Simulation summary

crystal & symmetry & system & theory & remark & ²⁷Al isotropic hyperfine coupling constant [MHz] & ²⁷Al anisotropic hyperfine constant b (A∥ = a + 2b) [MHz] \\
\hline
quartz (SiO$_2$) & P3$_2$21 & Al substituting for Si (Al$_{\mathrm{Si}}$), charge 0, spin 1/2, about C1 symmetry, nucleus: Al with 4 O at 1.69 to 1.83 Å, part of the defect, 1.83 Å from the atom with the most spin & DD-PBE0 on HSE06 geometries & HSE06, which gave the structure, may spread the hole too far; the isotropic part lacks core polarization & -21.4 & 1.14 \\